Relaxed structures from a DFT study of the reaction BCl* → B* + Cl* (decomposition of an adsorbed fragment; the group's Cl moves to a surface Si atom that is two bonds from its site) bridging the two atoms of one dimer (Si and Si) on otherwise clean Si0.5Ge0.5(001)-2×1, strained to the lattice of Si (−2.0%)

They can include metastable forms and reference structures, such as a clean host or a free molecule. Learned potentials proposed many of the starting structures, and made any amorphous part.

A slab (BClGe55H32Si57), relaxed in r2SCAN+rVV10 with the first 64 atoms held:
146
Lattice="15.3748 0 0 0 15.3748 0 0 0 25" pbc="T T F"
H 1.922 0.803 6.033
H 5.766 0.766 6
H 9.609 0.803 6.033
H 13.453 0.766 6
H 1.922 3.04 6.033
H 9.609 3.04 6.033
H 5.766 3.078 6
H 13.453 3.078 6
H 1.922 4.647 6.033
H 5.766 4.647 6.033
H 9.609 4.61 6
H 13.453 4.61 6
H 1.922 6.884 6.033
H 5.766 6.884 6.033
H 9.609 6.921 6
H 13.453 6.921 6
H 1.922 8.453 6
H 5.766 8.453 6
H 9.609 8.453 6
H 13.453 8.491 6.033
H 13.453 10.728 6.033
H 1.922 10.765 6
H 5.766 10.765 6
H 9.609 10.765 6
H 1.922 12.335 6.033
H 5.766 12.335 6.033
H 9.609 12.297 6
H 13.453 12.335 6.033
H 1.922 14.571 6.033
H 5.766 14.571 6.033
H 9.609 14.609 6
H 13.453 14.571 6.033
Si 1.922 1.922 7.018
Ge 5.766 1.922 7.018
Si 9.609 1.922 7.018
Ge 13.453 1.922 7.018
Si 1.922 5.766 7.018
Si 5.766 5.766 7.018
Ge 9.609 5.766 7.018
Ge 13.453 5.766 7.018
Ge 1.922 9.609 7.018
Ge 5.766 9.609 7.018
Ge 9.609 9.609 7.018
Si 13.453 9.609 7.018
Si 1.922 13.453 7.018
Si 5.766 13.453 7.018
Ge 9.609 13.453 7.018
Si 13.453 13.453 7.018
Si 0 1.922 8.424
Ge 3.844 1.922 8.424
Si 7.687 1.922 8.424
Ge 11.531 1.922 8.424
Ge 0 5.766 8.424
Si 3.844 5.766 8.424
Ge 7.687 5.766 8.424
Ge 11.531 5.766 8.424
Ge 0 9.609 8.424
Si 3.844 9.609 8.424
Si 7.687 9.609 8.424
Si 11.531 9.609 8.424
Ge 0 13.453 8.424
Ge 3.844 13.453 8.424
Si 7.687 13.453 8.424
Si 11.531 13.453 8.424
Si 7.692 0.002 9.776
Si 15.344 0.028 9.807
Ge 7.631 3.819 9.843
Si 11.56 3.842 9.828
Ge 15.294 3.812 9.835
Si 3.849 3.869 9.784
Si 0.017 7.688 9.821
Ge 3.888 7.69 9.82
Ge 3.844 11.501 9.839
Si 7.665 11.533 9.783
Si 11.53 11.534 9.769
Si 15.338 11.533 9.822
Ge 3.871 -0.001 9.867
Ge 7.706 7.71 9.851
Ge 11.576 7.715 9.852
Ge 11.581 15.343 9.863
Si 1.886 0.03 11.122
Ge 1.924 3.814 11.143
Si 1.931 7.722 11.129
Si 1.869 11.512 11.134
Si 9.6 11.542 11.079
Si 9.584 15.362 11.135
Ge 9.621 3.81 11.178
Si 9.646 7.707 11.197
Ge 5.685 3.845 11.317
Si 13.401 3.805 11.292
Ge 13.529 7.704 11.32
Ge 5.787 11.518 11.313
Ge 13.418 11.543 11.27
Ge 5.834 15.368 11.309
Si 13.51 15.371 11.306
Ge 5.796 7.699 11.361
Si 9.569 9.656 12.448
Si 9.572 13.442 12.449
Si 1.923 1.886 12.508
Si 9.591 1.86 12.517
Ge 1.925 5.798 12.517
Si 1.908 9.617 12.477
Ge 1.897 13.469 12.483
Ge 9.604 5.78 12.59
Si 13.43 1.91 12.69
Si 13.503 9.634 12.738
Si 13.48 13.469 12.718
Ge 5.708 1.915 12.801
Ge 13.531 5.714 12.754
Ge 5.776 5.755 12.832
Ge 5.773 13.447 12.815
Ge 5.785 9.624 12.862
Ge 11.449 1.838 14.044
Ge 0.043 2.036 14.023
Si 3.682 9.514 14.049
Ge 11.441 9.621 13.971
Si 0.106 9.704 14.017
Si 0.047 13.274 14.048
Ge 11.445 13.643 13.994
Si 3.674 1.783 14.069
Ge 7.768 2.002 14.119
Si 0.123 5.627 14.123
Si 7.882 9.74 14.067
Si 7.829 13.325 14.058
Si 3.721 13.618 14.084
Ge 7.786 5.676 14.21
Ge 11.544 5.801 14.16
Ge 3.756 5.943 14.181
Si 0.961 7.683 14.804
Si 8.704 15.335 14.823
Ge 2.814 3.842 14.913
Si 10.519 3.831 14.892
Ge 2.811 11.57 14.851
Ge 10.48 11.626 14.893
Ge 0.911 15.315 14.899
Si 8.308 7.766 15.242
Si 10.857 7.755 15.297
Si 0.511 11.489 15.538
Si 0.515 3.825 15.609
Si 3.156 7.798 15.606
Si 8.198 11.541 15.592
Ge 3.286 0.009 15.719
Ge 10.98 0.02 15.709
Ge 8.271 3.797 15.806
B 9.544 7.483 16.729
Cl 9.548 6.347 18.041

A slab (BClGe55H32Si57), relaxed in r2SCAN+rVV10 with the first 64 atoms held:
146
Lattice="15.3748 0 0 0 15.3748 0 0 0 25" pbc="T T F"
H 1.922 0.803 6.033
H 5.766 0.766 6
H 9.609 0.803 6.033
H 13.453 0.766 6
H 1.922 3.04 6.033
H 9.609 3.04 6.033
H 5.766 3.078 6
H 13.453 3.078 6
H 1.922 4.647 6.033
H 5.766 4.647 6.033
H 9.609 4.61 6
H 13.453 4.61 6
H 1.922 6.884 6.033
H 5.766 6.884 6.033
H 9.609 6.921 6
H 13.453 6.921 6
H 1.922 8.453 6
H 5.766 8.453 6
H 9.609 8.453 6
H 13.453 8.491 6.033
H 13.453 10.728 6.033
H 1.922 10.765 6
H 5.766 10.765 6
H 9.609 10.765 6
H 1.922 12.335 6.033
H 5.766 12.335 6.033
H 9.609 12.297 6
H 13.453 12.335 6.033
H 1.922 14.571 6.033
H 5.766 14.571 6.033
H 9.609 14.609 6
H 13.453 14.571 6.033
Si 1.922 1.922 7.018
Ge 5.766 1.922 7.018
Si 9.609 1.922 7.018
Ge 13.453 1.922 7.018
Si 1.922 5.766 7.018
Si 5.766 5.766 7.018
Ge 9.609 5.766 7.018
Ge 13.453 5.766 7.018
Ge 1.922 9.609 7.018
Ge 5.766 9.609 7.018
Ge 9.609 9.609 7.018
Si 13.453 9.609 7.018
Si 1.922 13.453 7.018
Si 5.766 13.453 7.018
Ge 9.609 13.453 7.018
Si 13.453 13.453 7.018
Si 0 1.922 8.424
Ge 3.844 1.922 8.424
Si 7.687 1.922 8.424
Ge 11.531 1.922 8.424
Ge 0 5.766 8.424
Si 3.844 5.766 8.424
Ge 7.687 5.766 8.424
Ge 11.531 5.766 8.424
Ge 0 9.609 8.424
Si 3.844 9.609 8.424
Si 7.687 9.609 8.424
Si 11.531 9.609 8.424
Ge 0 13.453 8.424
Ge 3.844 13.453 8.424
Si 7.687 13.453 8.424
Si 11.531 13.453 8.424
Si 7.667 0 9.789
Si 15.321 0.029 9.813
Ge 7.679 3.817 9.836
Si 11.6 3.846 9.833
Ge 15.335 3.814 9.84
Si 3.891 3.866 9.784
Ge 3.828 7.689 9.82
Ge 7.664 7.714 9.85
Ge 11.537 7.717 9.848
Si 15.341 7.686 9.827
Ge 3.879 11.503 9.836
Si 7.695 11.53 9.763
Si 11.564 11.533 9.774
Si 15.367 11.532 9.816
Ge 11.548 15.343 9.86
Ge 3.835 15.373 9.873
Si 1.85 0.027 11.147
Ge 1.98 3.812 11.144
Si 1.868 7.715 11.143
Si 1.908 11.51 11.12
Si 9.621 11.54 11.063
Si 9.559 15.355 11.15
Ge 9.666 3.821 11.18
Si 9.596 7.722 11.189
Si 13.469 0.003 11.298
Ge 5.747 3.829 11.305
Si 13.448 3.822 11.302
Ge 5.736 7.697 11.342
Ge 13.471 7.708 11.329
Ge 5.841 11.522 11.294
Ge 13.468 11.541 11.276
Ge 5.79 15.363 11.319
Si 9.638 9.667 12.444
Si 9.593 13.417 12.449
Si 1.925 1.894 12.523
Si 9.597 1.87 12.516
Ge 1.917 5.786 12.535
Si 1.907 9.627 12.47
Ge 1.908 13.446 12.495
Ge 9.653 5.802 12.576
Si 13.445 1.918 12.683
Si 13.499 13.481 12.705
Ge 5.723 1.915 12.815
Ge 5.737 5.749 12.798
Ge 13.496 5.727 12.779
Ge 5.761 9.623 12.827
Si 13.479 9.638 12.752
Ge 5.795 13.43 12.815
Ge 0.043 1.867 14.04
Ge 11.473 2.059 14.049
Si 0.099 9.545 14.004
Si 7.867 9.648 14.013
Si 3.676 9.702 14.041
Ge 11.433 9.74 14.016
Ge 11.469 13.33 13.979
Ge 7.794 1.771 14.118
Si 3.689 1.993 14.081
Si 0.097 5.909 14.121
Si 3.746 13.271 14.082
Si 7.849 13.547 14.066
Si 0.048 13.569 14.071
Ge 3.756 5.629 14.22
Ge 11.492 5.686 14.171
Ge 7.753 5.825 14.159
Si 2.798 7.693 14.816
Si 0.948 11.563 14.782
Si 8.802 11.595 14.845
Si 0.956 3.89 14.851
Ge 2.855 15.306 14.883
Ge 10.545 15.367 14.865
Ge 8.777 3.806 15.003
Si 10.991 7.753 15.238
Si 8.427 7.793 15.299
Si 0.572 7.764 15.522
Si 8.263 15.298 15.617
Si 11.078 3.824 15.656
Ge 3.219 11.485 15.668
Ge 11.075 11.55 15.707
Ge 0.475 15.372 15.691
Ge 3.214 3.736 15.756
B 9.749 7.479 16.714
Cl 9.728 6.316 18.004

A slab (BClGe55H32Si57), relaxed in r2SCAN+rVV10 with the first 64 atoms held:
146
Lattice="15.3748 0 0 0 15.3748 0 0 0 25" pbc="T T F"
H 1.922 0.803 6.033
H 5.766 0.766 6
H 9.609 0.803 6.033
H 13.453 0.766 6
H 1.922 3.04 6.033
H 9.609 3.04 6.033
H 5.766 3.078 6
H 13.453 3.078 6
H 1.922 4.647 6.033
H 5.766 4.647 6.033
H 9.609 4.61 6
H 13.453 4.61 6
H 1.922 6.884 6.033
H 5.766 6.884 6.033
H 9.609 6.921 6
H 13.453 6.921 6
H 1.922 8.453 6
H 5.766 8.453 6
H 9.609 8.453 6
H 13.453 8.491 6.033
H 13.453 10.728 6.033
H 1.922 10.765 6
H 5.766 10.765 6
H 9.609 10.765 6
H 1.922 12.335 6.033
H 5.766 12.335 6.033
H 9.609 12.297 6
H 13.453 12.335 6.033
H 1.922 14.571 6.033
H 5.766 14.571 6.033
H 9.609 14.609 6
H 13.453 14.571 6.033
Si 1.922 1.922 7.018
Ge 5.766 1.922 7.018
Si 9.609 1.922 7.018
Ge 13.453 1.922 7.018
Si 1.922 5.766 7.018
Si 5.766 5.766 7.018
Ge 9.609 5.766 7.018
Ge 13.453 5.766 7.018
Ge 1.922 9.609 7.018
Ge 5.766 9.609 7.018
Ge 9.609 9.609 7.018
Si 13.453 9.609 7.018
Si 1.922 13.453 7.018
Si 5.766 13.453 7.018
Ge 9.609 13.453 7.018
Si 13.453 13.453 7.018
Si 0 1.922 8.424
Ge 3.844 1.922 8.424
Si 7.687 1.922 8.424
Ge 11.531 1.922 8.424
Ge 0 5.766 8.424
Si 3.844 5.766 8.424
Ge 7.687 5.766 8.424
Ge 11.531 5.766 8.424
Ge 0 9.609 8.424
Si 3.844 9.609 8.424
Si 7.687 9.609 8.424
Si 11.531 9.609 8.424
Ge 0 13.453 8.424
Ge 3.844 13.453 8.424
Si 7.687 13.453 8.424
Si 11.531 13.453 8.424
Si 7.685 0.001 9.782
Si 15.335 0.029 9.812
Ge 7.656 3.818 9.845
Si 11.582 3.844 9.829
Ge 15.307 3.812 9.833
Si 3.861 3.867 9.79
Ge 3.863 7.691 9.809
Ge 7.692 7.715 9.842
Si 15.369 7.688 9.829
Ge 3.851 11.502 9.845
Si 7.674 11.531 9.774
Si 11.544 11.532 9.767
Si 15.349 11.53 9.815
Ge 3.863 0.001 9.863
Ge 11.564 7.716 9.858
Ge 11.565 15.341 9.869
Si 1.88 0.034 11.122
Ge 1.934 3.816 11.146
Si 1.914 7.723 11.126
Si 1.875 11.511 11.137
Si 9.606 11.538 11.064
Ge 9.651 3.82 11.181
Si 9.618 7.72 11.191
Si 9.57 15.354 11.152
Ge 5.712 3.834 11.318
Si 13.423 3.813 11.296
Ge 5.772 7.703 11.33
Ge 13.51 7.7 11.345
Ge 5.807 11.528 11.312
Ge 13.44 11.531 11.263
Ge 5.819 15.371 11.309
Si 13.495 15.368 11.311
Si 9.64 9.666 12.444
Si 1.928 1.887 12.512
Si 9.594 1.869 12.518
Ge 1.922 5.803 12.515
Si 1.906 9.615 12.479
Si 9.586 13.415 12.452
Ge 1.903 13.472 12.479
Ge 9.662 5.8 12.578
Si 13.441 1.91 12.689
Si 13.49 13.459 12.707
Ge 5.717 1.914 12.819
Ge 13.51 5.707 12.785
Ge 5.75 5.767 12.798
Ge 5.762 9.618 12.835
Si 13.482 9.638 12.756
Ge 5.782 13.45 12.82
Ge 0.049 2.045 14.03
Si 7.87 9.646 14.012
Si 0.1 9.707 14.014
Ge 11.434 9.74 14.018
Si 0.053 13.279 14.041
Ge 11.462 13.319 13.982
Si 3.68 1.768 14.075
Ge 7.791 1.77 14.12
Ge 11.469 2.057 14.053
Si 0.122 5.634 14.121
Si 3.679 9.499 14.057
Si 3.727 13.614 14.08
Si 7.839 13.554 14.067
Ge 11.503 5.676 14.173
Ge 7.763 5.832 14.161
Ge 3.749 5.94 14.176
Si 0.957 7.691 14.807
Ge 2.821 11.563 14.846
Si 8.788 11.6 14.848
Ge 2.824 3.829 14.911
Ge 0.91 15.319 14.9
Ge 10.548 15.361 14.865
Ge 8.77 3.806 15.006
Si 11.009 7.748 15.237
Si 8.45 7.796 15.299
Si 0.522 11.494 15.528
Si 0.528 3.837 15.608
Si 3.159 7.787 15.614
Si 8.266 15.299 15.62
Si 11.071 3.82 15.66
Ge 11.062 11.545 15.713
Ge 3.288 15.371 15.723
B 9.768 7.48 16.716
Cl 9.749 6.331 18.017

A slab (BClGe55H32Si57), relaxed in r2SCAN+rVV10 with the first 64 atoms held:
146
Lattice="15.3748 0 0 0 15.3748 0 0 0 25" pbc="T T F"
H 1.922 0.803 6.033
H 5.766 0.766 6
H 9.609 0.803 6.033
H 13.453 0.766 6
H 1.922 3.04 6.033
H 9.609 3.04 6.033
H 5.766 3.078 6
H 13.453 3.078 6
H 1.922 4.647 6.033
H 5.766 4.647 6.033
H 9.609 4.61 6
H 13.453 4.61 6
H 1.922 6.884 6.033
H 5.766 6.884 6.033
H 9.609 6.921 6
H 13.453 6.921 6
H 1.922 8.453 6
H 5.766 8.453 6
H 9.609 8.453 6
H 13.453 8.491 6.033
H 13.453 10.728 6.033
H 1.922 10.765 6
H 5.766 10.765 6
H 9.609 10.765 6
H 1.922 12.335 6.033
H 5.766 12.335 6.033
H 9.609 12.297 6
H 13.453 12.335 6.033
H 1.922 14.571 6.033
H 5.766 14.571 6.033
H 9.609 14.609 6
H 13.453 14.571 6.033
Si 1.922 1.922 7.018
Ge 5.766 1.922 7.018
Si 9.609 1.922 7.018
Ge 13.453 1.922 7.018
Si 1.922 5.766 7.018
Si 5.766 5.766 7.018
Ge 9.609 5.766 7.018
Ge 13.453 5.766 7.018
Ge 1.922 9.609 7.018
Ge 5.766 9.609 7.018
Ge 9.609 9.609 7.018
Si 13.453 9.609 7.018
Si 1.922 13.453 7.018
Si 5.766 13.453 7.018
Ge 9.609 13.453 7.018
Si 13.453 13.453 7.018
Si 0 1.922 8.424
Ge 3.844 1.922 8.424
Si 7.687 1.922 8.424
Ge 11.531 1.922 8.424
Ge 0 5.766 8.424
Si 3.844 5.766 8.424
Ge 7.687 5.766 8.424
Ge 11.531 5.766 8.424
Ge 0 9.609 8.424
Si 3.844 9.609 8.424
Si 7.687 9.609 8.424
Si 11.531 9.609 8.424
Ge 0 13.453 8.424
Ge 3.844 13.453 8.424
Si 7.687 13.453 8.424
Si 11.531 13.453 8.424
Si 7.672 0.001 9.781
Si 15.321 0.027 9.811
Ge 7.66 3.818 9.837
Si 11.581 3.844 9.834
Ge 15.327 3.814 9.842
Si 3.885 3.867 9.782
Ge 3.849 7.687 9.827
Ge 11.55 7.719 9.844
Si 15.358 7.689 9.821
Ge 3.865 11.502 9.83
Si 7.693 11.53 9.765
Si 11.558 11.535 9.776
Si 15.352 11.534 9.822
Ge 3.831 -0.001 9.874
Ge 7.683 7.709 9.861
Ge 11.558 15.343 9.857
Si 1.847 0.026 11.149
Ge 1.974 3.813 11.143
Si 1.882 7.716 11.14
Si 1.898 11.509 11.12
Si 9.616 11.54 11.071
Si 9.564 15.36 11.137
Ge 9.64 3.809 11.183
Si 9.626 7.711 11.202
Si 13.477 -0.001 11.3
Ge 5.728 3.839 11.312
Si 13.431 3.814 11.296
Ge 13.488 7.725 11.314
Ge 5.827 11.507 11.276
Ge 13.452 11.555 11.292
Ge 5.798 15.372 11.305
Ge 5.758 7.682 11.363
Si 9.645 13.434 12.44
Si 1.923 1.895 12.523
Si 9.602 1.858 12.525
Ge 1.926 5.789 12.533
Si 1.907 9.626 12.467
Si 9.642 9.665 12.455
Ge 1.897 13.443 12.497
Ge 9.608 5.783 12.592
Si 13.437 1.918 12.681
Ge 13.523 5.736 12.74
Si 13.462 13.491 12.734
Ge 5.723 1.91 12.805
Ge 5.771 5.741 12.839
Ge 5.762 9.626 12.828
Si 13.479 9.641 12.757
Ge 5.757 13.427 12.774
Ge 11.467 1.828 14.048
Ge 0.037 1.867 14.034
Si 0.102 9.549 14.003
Si 7.864 9.638 14.022
Si 3.675 9.699 14.038
Ge 11.434 9.754 14.033
Si 7.817 13.44 14.008
Ge 11.428 13.494 14.032
Si 3.69 1.993 14.077
Ge 7.78 2.009 14.132
Si 0.103 5.917 14.115
Si 3.735 13.267 14.083
Si 0.034 13.574 14.073
Ge 3.763 5.626 14.221
Ge 7.792 5.679 14.214
Ge 11.549 5.81 14.156
Si 8.794 0 14.83
Si 0.95 3.891 14.842
Si 2.801 7.688 14.817
Si 0.942 11.572 14.783
Si 8.876 11.563 14.847
Si 10.545 3.828 14.889
Ge 2.856 15.308 14.882
Si 8.343 7.745 15.28
Si 10.903 7.791 15.266
Si 0.572 7.769 15.522
Ge 0.475 0 15.688
Ge 3.215 11.48 15.668
Ge 11.13 11.611 15.684
Ge 11.055 15.341 15.689
Ge 3.206 3.736 15.751
Ge 8.296 3.806 15.805
B 9.645 7.479 16.723
Cl 9.633 6.342 18.035

A slab (BClGe55H32Si57), relaxed in r2SCAN+rVV10 with the first 64 atoms held:
146
Lattice="15.3748 0 0 0 15.3748 0 0 0 25" pbc="T T F"
H 1.922 0.803 6.033
H 5.766 0.766 6
H 9.609 0.803 6.033
H 13.453 0.766 6
H 1.922 3.04 6.033
H 9.609 3.04 6.033
H 5.766 3.078 6
H 13.453 3.078 6
H 1.922 4.647 6.033
H 5.766 4.647 6.033
H 9.609 4.61 6
H 13.453 4.61 6
H 1.922 6.884 6.033
H 5.766 6.884 6.033
H 9.609 6.921 6
H 13.453 6.921 6
H 1.922 8.453 6
H 5.766 8.453 6
H 9.609 8.453 6
H 13.453 8.491 6.033
H 13.453 10.728 6.033
H 1.922 10.765 6
H 5.766 10.765 6
H 9.609 10.765 6
H 1.922 12.335 6.033
H 5.766 12.335 6.033
H 9.609 12.297 6
H 13.453 12.335 6.033
H 1.922 14.571 6.033
H 5.766 14.571 6.033
H 9.609 14.609 6
H 13.453 14.571 6.033
Si 1.922 1.922 7.018
Ge 5.766 1.922 7.018
Si 9.609 1.922 7.018
Ge 13.453 1.922 7.018
Si 1.922 5.766 7.018
Si 5.766 5.766 7.018
Ge 9.609 5.766 7.018
Ge 13.453 5.766 7.018
Ge 1.922 9.609 7.018
Ge 5.766 9.609 7.018
Ge 9.609 9.609 7.018
Si 13.453 9.609 7.018
Si 1.922 13.453 7.018
Si 5.766 13.453 7.018
Ge 9.609 13.453 7.018
Si 13.453 13.453 7.018
Si 0 1.922 8.424
Ge 3.844 1.922 8.424
Si 7.687 1.922 8.424
Ge 11.531 1.922 8.424
Ge 0 5.766 8.424
Si 3.844 5.766 8.424
Ge 7.687 5.766 8.424
Ge 11.531 5.766 8.424
Ge 0 9.609 8.424
Si 3.844 9.609 8.424
Si 7.687 9.609 8.424
Si 11.531 9.609 8.424
Ge 0 13.453 8.424
Ge 3.844 13.453 8.424
Si 7.687 13.453 8.424
Si 11.531 13.453 8.424
Si 7.675 0 9.783
Si 15.329 0.028 9.808
Ge 7.655 3.819 9.834
Si 11.579 3.845 9.833
Ge 15.323 3.814 9.844
Si 3.878 3.867 9.779
Ge 3.855 7.688 9.829
Ge 11.548 7.717 9.842
Si 15.363 7.687 9.818
Ge 3.87 11.501 9.832
Si 7.687 11.531 9.772
Si 11.549 11.535 9.776
Si 15.357 11.534 9.823
Ge 7.679 7.708 9.86
Ge 11.563 15.345 9.854
Ge 3.843 15.372 9.877
Si 1.855 0.026 11.147
Ge 1.97 3.813 11.144
Si 1.885 7.717 11.138
Si 1.901 11.51 11.122
Si 9.614 11.543 11.079
Si 9.573 15.362 11.134
Ge 9.637 3.811 11.177
Si 9.626 7.706 11.197
Si 13.483 0.009 11.293
Ge 5.72 3.836 11.303
Si 13.425 3.817 11.298
Ge 13.491 7.715 11.303
Ge 5.821 11.507 11.294
Ge 13.445 11.555 11.282
Ge 5.806 15.357 11.318
Ge 5.759 7.691 11.372
Si 9.567 9.656 12.446
Si 1.919 1.894 12.523
Si 9.593 1.862 12.514
Ge 1.92 5.79 12.532
Si 1.907 9.625 12.469
Ge 1.902 13.446 12.497
Si 9.578 13.443 12.45
Ge 9.595 5.78 12.591
Si 13.432 1.921 12.684
Ge 13.516 5.738 12.748
Si 13.501 9.636 12.733
Si 13.487 13.493 12.715
Ge 5.714 1.911 12.796
Ge 5.761 5.735 12.83
Ge 5.786 13.423 12.808
Ge 5.783 9.624 12.853
Ge 11.451 1.844 14.037
Ge 0.034 1.866 14.034
Si 0.105 9.543 14.007
Ge 11.44 9.624 13.966
Si 3.68 9.696 14.034
Ge 11.451 13.656 13.994
Si 3.687 1.99 14.076
Ge 7.771 2.001 14.114
Si 0.1 5.917 14.117
Si 7.878 9.739 14.062
Si 3.743 13.264 14.082
Si 7.836 13.315 14.059
Si 0.041 13.577 14.075
Ge 3.758 5.626 14.219
Ge 7.774 5.667 14.208
Ge 11.535 5.815 14.162
Si 0.948 3.889 14.842
Si 2.799 7.69 14.815
Si 0.94 11.569 14.782
Si 8.699 15.331 14.821
Si 10.523 3.836 14.888
Ge 10.491 11.633 14.888
Ge 2.86 15.303 14.882
Si 8.286 7.762 15.239
Si 10.836 7.766 15.296
Si 0.57 7.764 15.53
Si 8.211 11.534 15.591
Ge 0.477 0.003 15.69
Ge 10.976 0.03 15.707
Ge 3.203 3.735 15.748
Ge 3.21 11.477 15.663
Ge 8.275 3.793 15.803
B 9.521 7.492 16.727
Cl 9.529 6.351 18.037

A slab (BClGe55H32Si57), relaxed in r2SCAN+rVV10 with the first 64 atoms held:
146
Lattice="15.3748 0 0 0 15.3748 0 0 0 25" pbc="T T F"
H 1.922 0.803 6.033
H 5.766 0.766 6
H 9.609 0.803 6.033
H 13.453 0.766 6
H 1.922 3.04 6.033
H 9.609 3.04 6.033
H 5.766 3.078 6
H 13.453 3.078 6
H 1.922 4.647 6.033
H 5.766 4.647 6.033
H 9.609 4.61 6
H 13.453 4.61 6
H 1.922 6.884 6.033
H 5.766 6.884 6.033
H 9.609 6.921 6
H 13.453 6.921 6
H 1.922 8.453 6
H 5.766 8.453 6
H 9.609 8.453 6
H 13.453 8.491 6.033
H 13.453 10.728 6.033
H 1.922 10.765 6
H 5.766 10.765 6
H 9.609 10.765 6
H 1.922 12.335 6.033
H 5.766 12.335 6.033
H 9.609 12.297 6
H 13.453 12.335 6.033
H 1.922 14.571 6.033
H 5.766 14.571 6.033
H 9.609 14.609 6
H 13.453 14.571 6.033
Si 1.922 1.922 7.018
Ge 5.766 1.922 7.018
Si 9.609 1.922 7.018
Ge 13.453 1.922 7.018
Si 1.922 5.766 7.018
Si 5.766 5.766 7.018
Ge 9.609 5.766 7.018
Ge 13.453 5.766 7.018
Ge 1.922 9.609 7.018
Ge 5.766 9.609 7.018
Ge 9.609 9.609 7.018
Si 13.453 9.609 7.018
Si 1.922 13.453 7.018
Si 5.766 13.453 7.018
Ge 9.609 13.453 7.018
Si 13.453 13.453 7.018
Si 0 1.922 8.424
Ge 3.844 1.922 8.424
Si 7.687 1.922 8.424
Ge 11.531 1.922 8.424
Ge 0 5.766 8.424
Si 3.844 5.766 8.424
Ge 7.687 5.766 8.424
Ge 11.531 5.766 8.424
Ge 0 9.609 8.424
Si 3.844 9.609 8.424
Si 7.687 9.609 8.424
Si 11.531 9.609 8.424
Ge 0 13.453 8.424
Ge 3.844 13.453 8.424
Si 7.687 13.453 8.424
Si 11.531 13.453 8.424
Si 7.682 0.002 9.791
Si 15.322 0.027 9.813
Ge 7.657 3.819 9.836
Si 11.586 3.845 9.832
Ge 15.332 3.812 9.838
Si 3.881 3.865 9.78
Ge 3.842 7.687 9.82
Ge 11.551 7.719 9.84
Si 15.36 7.689 9.818
Ge 3.862 11.505 9.825
Si 7.697 11.524 9.776
Si 11.551 11.529 9.786
Si 15.356 11.537 9.818
Ge 3.838 0 9.877
Ge 7.676 7.713 9.854
Ge 11.559 15.345 9.86
Si 1.85 0.025 11.15
Ge 1.974 3.811 11.144
Si 1.881 7.721 11.14
Si 1.898 11.516 11.119
Si 9.616 11.528 11.104
Ge 9.643 3.789 11.179
Si 9.621 7.741 11.186
Si 9.576 15.343 11.154
Ge 5.725 3.828 11.308
Si 13.437 3.805 11.29
Ge 5.748 7.698 11.35
Ge 13.489 7.733 11.306
Ge 5.816 11.534 11.271
Ge 13.458 11.572 11.281
Ge 5.804 15.366 11.314
Si 13.477 15.367 11.304
Si 1.926 1.894 12.526
Si 9.604 1.852 12.541
Ge 1.924 5.79 12.526
Ge 9.602 5.801 12.538
Si 1.905 9.632 12.465
Si 9.628 9.638 12.511
Ge 1.898 13.446 12.504
Si 9.634 13.422 12.463
Si 13.441 1.913 12.682
Ge 13.549 5.734 12.717
Si 13.492 9.656 12.732
Si 13.439 13.492 12.749
Ge 5.729 1.908 12.816
Ge 5.74 5.747 12.807
Ge 5.735 9.644 12.801
Ge 5.78 13.435 12.799
Ge 0.038 1.857 14.039
Si 0.1 9.556 13.993
Si 3.669 9.713 14.037
Si 7.813 9.741 14.003
Ge 11.484 9.848 14.03
Si 7.849 13.376 14.011
Ge 11.48 1.789 14.063
Si 3.692 1.991 14.082
Ge 7.789 1.974 14.15
Ge 7.779 5.605 14.148
Ge 11.538 5.726 14.079
Si 0.11 5.909 14.115
Si 3.743 13.269 14.083
Ge 11.41 13.421 14.053
Si 0.024 13.571 14.068
Ge 3.754 5.631 14.22
Si 0.953 3.879 14.845
Si 2.801 7.7 14.814
Si 0.941 11.575 14.781
Si 10.527 3.768 14.889
Ge 2.858 15.304 14.887
Si 8.778 15.325 14.855
Si 8.234 7.738 15.129
Si 11.019 7.774 15.132
Si 8.571 11.554 15.302
Si 0.569 7.772 15.509
Ge 3.215 11.487 15.674
Ge 11.038 11.601 15.742
Ge 11.047 15.299 15.682
Ge 0.474 15.364 15.69
Ge 3.209 3.738 15.752
Ge 8.279 3.801 15.812
B 9.623 7.77 16.397
Cl 7.501 11.563 17.101
